Computed values

Q: What does DFT (PBE) give for rock-salt AgCl (space group Fm-3m) (+3% shear strain between [001] and [110])?
A: The mean electron effective mass is 0.27 electron masses.
Measurements on unstrained AgCl (Fm-3m) find an electron mass of 0.43 m_e (polaron).

Q: What does GFN1-xTB (tight binding) give for GeSi7 (space group Amm2) (+1% biaxial strain in the (100) plane) (remark: doubtful: the gap is so narrow that the bands may be inverted)?
A: The mean electron effective mass is 0.29 electron masses.

Task: estimate the DFT (r2SCAN) result for SnGa<sub>4</sub>Se<sub>7</sub> (space group Pc, no. 7) (uniaxially strained by -0.5% along [001]).
Answer: mean electron effective mass 0.28 electron masses

Q: What does optB88-vdW give for K2PtCl4 (space group P4/mmm) (remark: doubtful)?
A: The mean electron effective mass is 1.14 electron masses.

Task: estimate the DFT (PBE) result for SnGeSiN<sub>4</sub> (space group Pm, no. 6) (under biaxial strain of +3% in the (100) plane).
Answer: mean electron effective mass 0.24 electron masses

Q: What does DFT (PBE) give for pre-perovskite PbTiO3 (space group I4/m) (+0.75% biaxial strain in the (001) plane)?
A: The mean electron effective mass is 1.08 electron masses.

Task: estimate the PBE+D3(BJ) result for GeC (space group R-3m, no. 166) (at 4.5 GPa).
Answer: mean electron effective mass 0.24 electron masses

Q: What does PBE+D3(BJ) give for GeSi<sub>2</sub>N<sub>4</sub> (space group Pm, no. 6) (-2.4% (100) biaxial strain, out-of-plane dimension fixed)?
A: The mean electron effective mass is 0.51 electron masses.

Task: estimate the revPBE result for CSi2O6 (space group C2).
Answer: mean electron effective mass 0.59 electron masses

Q: What does mBJ give for Ba<sub>2</sub>ZrTiO<sub>6</sub> (space group Pmm2, no. 25) (under biaxial strain of +1% in the (010) plane)?
A: The mean electron effective mass is 1.05 electron masses.

Q: What does GFN1-xTB (tight binding) give for a sheet of MoSSe (-0.75% uniaxial strain in its plane, at right angles to a shortest lattice vector)?
A: The mean electron effective mass is 0.57 electron masses.

Q: What does DFT (PBEsol) give for Pb2ZrTiO6 (space group P4/mmm) (remark: doubtful: the differences between the cells may be largely numerical noise or rounding)?
A: The mean electron effective mass is 0.77 electron masses.

Q: What does DFT (PBE) give for PbGeC<sub>2</sub> (space group P-4m2, no. 115)?
A: The mean electron effective mass is 0.06 electron masses.

Q: What does DFT (r2SCAN) give for TiSiO<sub>4</sub> (space group Pnc2, no. 30) (under biaxial strain of -1% in the (001) plane)?
A: The mean electron effective mass is 2.22 electron masses.

Q: What does DFT-LDA give for SnMgO<sub>2</sub> (space group Aem2, no. 39)?
A: The mean electron effective mass is 0.37 electron masses.

Task: estimate the DFT (PBEsol) result for MgS (space group P6<sub>3</sub>mc, no. 186).
Answer: mean electron effective mass 0.25 electron masses